{"compound": "orthorhombic Ca-Mg-In compound CaMgIn", "space_group": "Pnma", "method": "GGA-PBEsol", "mean atomic volume [Å3/atom]": 26.8}